- BeMnF6 (P21/c): DFT (r2SCAN) (remark: the crystal is unstable) ΔE for F2 release 2.91 eV per molecule
- silver metasilicate (P212121), spin-restricted: DFT (r2SCAN) calculated minimum direct band gap 1.01 eV
- cesium iron selenide (CsFeSe2) (C2/c): r²SCAN+rVV10 heat of formation -1.0 eV/atom
- Ca2Ga(CN2)2N (Pm): DFT (r2SCAN) heat of formation -0.8 eV/atom
- Zn7Fe22O40 (P1): r²SCAN+U magnetic moment per atom 1.2 μB per atom
- Cr-Mn-In compound Cr3Mn3In2 (P4/mmm): DFT (r2SCAN) largest site-resolved magnetic moment 3.86 μ_B, saturation magnetization 0.00 T, magnitude of the spin polarization at the Fermi level 2 %
- CdI2-type SiS2 (P-3m1): diffusion Monte Carlo on cohesion (with LDA's fixed nodes) atomisation energy per atom calculated with diffusion QMC 4.09 eV/atom; vs observed: SiS2 (Ibam): cohesive energy 4.21 eV per atom (heats of formation)
- iron aluminum carbide (Fe3AlC) (R-3m): DFT (r2SCAN) average volume per atom 11 A^3/atom